Crystal & Space group & Case & Functional & Calculated energy band gap [eV] \\
\hline
potassium copper phosphide K₃Cu₃P₂ & #166 & at 2 GPa & HSE06 & 2.08 \\